Within LC-ωPBE-D3(BJ)/SMD//B3LYP-D4, the aqueous cleavage of the Si-N bond of Si(NH2)2F-NHSiH3 (a cluster model of silicon nitride) by H2O2 (keeping its O-O bond) (with 3 extra explicit water molecules and 1 M etchant, via an associative route) (remark: this method missed its lab check; the change with temperature is unreliable; probably overstates the barrier, as another protonated group would leave first; ωB97M-V's Si-N barriers are far below those from measured etch rates) is found to have a log10 of the Eyring rate per bond in s⁻¹ (80 °C, 1 mol/L of etchant) of 4.3.

Within harmonic transition-state theory on rev-vdW-DF2, the elementary step CH$_{3}$NCH$_{2}$O* + * → CH$_{3}$NCHO* + H* on Cu(111) (remark: this method missed its lab check on barriers) is found to have a log10 of the forward rate constant in s⁻¹ (200 °C) of 7.7, a log10 of the forward rate constant in s⁻¹ (300 °C) of 8.8, a log10 of the forward rate constant in s⁻¹ (400 °C) of 9.5 and a log10 of the backward rate constant in s⁻¹ (300 °C, per site at unit coverages) of 0.3.

An interstitial fluorine atom next to an interstitial hydrogen atom (F$_\text{i}$–H$_\text{i}$) in monoclinic ZrO$_{2}$ (charge -1, spin 1/2, about C1 symmetry, nucleus: Zr with 7 O at 2.06 to 2.28 Å, 3.34 Å from the atom with the most spin) was studied in r2SCAN on HSE06 geometries (remark: this charge is never the stable one), where its net spin on the atom (in its Voronoi cell) equals 0.038 electrons.

gaseous In(vinyl) (name: vinylindium) was studied in binary-encounter-Bethe (BEB) theory on Hartree-Fock orbitals with an ωB97M-V threshold (remark: not checked against measurements), where its total electron-impact ionization cross section at 50 eV equals 9.40 Å², its total electron-impact ionization cross section at 70 eV equals 9.68 Å², its total electron-impact ionization cross section at 100 eV equals 9.26 Å², its total electron-impact ionization cross section at 200 eV equals 7.34 Å², its total electron-impact ionization cross section at 500 eV equals 4.39 Å² and its total electron-impact ionization cross section at 1000 eV equals 2.70 Å².

aqueous [Ru(C3H4N2)(H2O)5]³⁺ (octahedral, doublet, ligand bound by 1 ring N, protonated at ring N; ligand, in any protonation state: pyrazole) was studied in B3LYP-D4/C-PCM with no outer waters, where its bond length from Ru to the ligand's ring N equals 1.984 Å, its shortest bond length from Ru to water equals 2.038 Å and its longest bond length from Ru to water equals 2.098 Å.

Within scalar-relativistic ωB97M-V, a pair of neutral Ge and Rb atoms in vacuum (classical trajectories on the repulsive branch of the lowest potential curve found, at the stated c.m. energy) (remark: not checked against measurements) is found to have a momentum-transfer cross section (at 100 eV) of 4.43 Å², a momentum-transfer cross section (at 300 eV) of 2.64 Å², a momentum-transfer cross section (at 1000 eV) of 1.42 Å² and a momentum-transfer cross section (at 3000 eV) of 0.747 Å².

diffusion of the Cu vacancy along the (101)[010] symmetric tilt grain boundary in θ-CuAl2 was studied in PBEsol (remark: not checked against measurements; a lower structure of the clean boundary exists), where its segregation energy from the same defect in bulk CuAl2 (negative if bound) equals -0.09 eV.

decomposition of adsorbed CHC to adsorbed CH and adsorbed atomic carbon on the W(110) surface was studied in RPBE//rev-vdW-DF2, where its activation barrier from the adsorbed reactant equals 1.33 eV.

Within ωB97M-V/C-PCM//B3LYP-D4, the wet-etch step in which aqueous HF$_{2}$⁻ breaks the Ga-As bond of the GaAs cluster model Ga(OH)$_{2}$(H$_{2}$O)-AsH$_{2}$ (with 3 extra explicit water molecules and 1 M etchant, route where the new group first attaches to the metal) (remark: this method missed its lab check; the metal has fewer neighbors than in many solids, so may react far more easily than its film; the metal may hold too few waters; ωB97M-V's barriers on metals are below measured ones) is found to have a Gibbs energy barrier at 25 °C (largest rise from the reactants or any minimum reached first, even off the path) of 107.1 kJ/mol and a log10 of the Eyring rate per bond in s⁻¹ (25 °C, 1 mol/L of etchant) of -6.0.

a free-standing (112) film of 6 cation layers cut from anatase (I41/amd) TiO2 (with 1 × (O added as a peroxide) on each face per 29 Å² cell) was studied in one-shot HSE06 on r2SCAN+rVV10 orbitals and geometries (remark: this method missed its lab check; the k-mesh can miss a band edge), where its ionisation energy (from the bulk band edge, mean of both faces) equals 8.96 eV.

the CH$_{2}$C(O)O* fragmentation step giving CH$_{2}$* + CO$_{2}$* on an Mo(111) slab was studied in RPBE//rev-vdW-DF2 (remark: not checked against measurements), where its reaction energy (each species adsorbed separately) equals 0.20 eV.

Within r2SCAN with semicore states, an O atom (bonded to 2 In, 1 Ga and 1 Zn at 1.85 to 2.46 Å) in amorphous phase of In-Ga-Zn-O with 2:1:1 cation stoichiometry (pristine, quenched model 6) (remark: such values missed their lab check; a learned potential made the glass) is found to have a quadrupole coupling C_Q of ¹⁷O of -2.06 MHz.

A cobalt-on-molybdenum substitution (CoMo) in 2H-MoS$_{2}$ (P6$_{3}$/mmc, No. 194) was studied in r2SCAN+rVV10, where its unpaired electrons (charge 0) equals 3, its unpaired electrons (charge -2) equals 5, its local moment on the Co atom (charge 0, in its PAW sphere) equals 1.28 μB and its local moment on the Co atom (charge -2, in its PAW sphere) equals 2.43 μB.

Tetrakis(dimethylamido)hafnium adsorbed on a full inhibitor layer of bis(dimethylamino)dimethylsilane (bound by SiMe2(NMe2)2 → SiC4H12N* + C2H6N*; 1.1 per nm²) on clean (100) surface of TiN (surface cell area 1.78 nm², p = 10 Pa) was studied in transition-state theory on optB88-vdW//r2SCAN+rVV10 (remark: not checked against measurements; with estimated vibrations), where its log10 of the equilibrium fractional coverage by the intact molecule, ignoring reactions (250 °C) equals -6.5.

Within r2SCAN ΔSCF on HSE06 geometries, a Si atom (bonded to 4 Si at 2.34 to 2.58 Å; 0.7 Å from the defect's centre; 4.5 Å into the Si from the interface) at a Si vacancy (charge -1; spin moment 1 μB; 5.1 Å into the Si from the interface) in a stack of Si$_{4}$O$_{5}$N$_{2}$ on (001) silicon (remark: atoms' shifts narrowly missed their lab check; one small model of the interface; the mean of any spin-split line; atoms move off their sites; the defect has rebonded away from its first site; includes a move of the unpaired electrons, which photoemission may not show; the frozen core made Si's shifts 12% too large in test molecules) is found to have a core-level Si 2p binding-energy shift (relative to the same atom without the defect) of 0.02 eV.

MoF6 adsorbed on Ru(0001) surface covered by disordered RuO$_{2}$ with 3.8 OH/nm² (Ru native-oxide model) (surface cell area 1.57 nm², p = 10 Pa) was studied in transition-state theory on optB88-vdW//r2SCAN+rVV10 (remark: not checked against measurements; a structure isn't fully relaxed; its electronic state is in doubt; one patch of a glass that a learned potential made; the reference surface relaxed to a lower form), where its log10 of the equilibrium fractional coverage by the intact molecule, ignoring reactions (250 °C) equals -1.0.